crystal; space group; case; theory; remark; result
LaZrTe3; C2/m; (110) surface, 7.8 Å film; DFT-r2SCAN; -; "average nearest-neighbor distance 2.913 Å; film thickness (nucleus to nucleus) 7.691 Å; minimum interatomic distance 2.726 Å"
SnSi5C2Ge4; P1; neutral Sn-on-Ge antisite (site 2 of 4), 24-atom cell, from the pure elements; DFT-HSE06; doubtful: it includes the strain energy of another functional's geometry; formation enthalpy 0.80 eV
TaNbMoP₃ (010) surface; Cm; 8.2 Å thin film; AM05; -; mean density of states in a window of roughly ±0.2 eV centred on EF 0.732 states/eV per atom
LaAuAgGe₂ (100) surface; I4̄m2; 8.7 Å thin film; DFT-r2SCAN; -; surface energy 1.17 J/m²
Na3HgF6; R3; neutral Na vacancy (site 2 of 3), 30-atom cell; DFT-r2SCAN; -; "avg. 1NN radial relaxation around the defect (+ outward, − inward) 0.135 Å; largest atomic shift in the host crystal 0.235 Å"
Ta₂MoVS₈; Pmm2; chlorine at the sulfur position (Cl_S) (next to 2 Ta and 1 V), 12.5% Cl-doped; optB86b-vdW; -; "mean density of states in a window of roughly ±0.4 eV centred on EF 0.469 states/eV per atom; net μ_spin per cell 0.000 Bohr magnetons; maximum local spin moment 0.000 Bohr magnetons"
K₂AuBi; Cmcm; -; DFT-HSE06; -; "calculated maximum gap around the Fermi energy 1.442 eV; calculated gap between the highest occupied and lowest unoccupied levels 1.442 eV"
MgPtAs; F4̄3m; -; PET-OMat-S (machine-learned potential); -; bulk modulus B0 93 GPa
Pd₇Cu; Fm3̄m; neutral palladium vacancy defect (Vac_Pd) (next to 2 Cu and 10 Pd), simulation box of 32 atoms; LAK; doubtful; mean density of states in a window of roughly ±0.4 eV centred on EF 1.282 states/eV per atom
NbSe₂I₂; -; neutral selenium vacancy defect (Vac_Se) (site 1 of 2) in a sheet, simulation box of 30 atoms; SCAN+rVV10; -; "calculated maximum gap around the Fermi energy 1.387 eV; calculated gap between the highest occupied and lowest unoccupied levels 1.387 eV"
ordered Zr₀.₈₇₅Ti₀.₁₂₅N; P4/mmm; neutral hydrogen at an interstitial site (Hᵢ), simulation box of 32 atoms; r²SCAN+SOC; -; mean density of states in a window of roughly ±0.4 eV centred on EF 0.326 states/eV per atom
CsMgInAs₂ (010) surface; C2/m; 8.8 Å thin film; AM05; -; calculated minimum vertical band gap 0.633 eV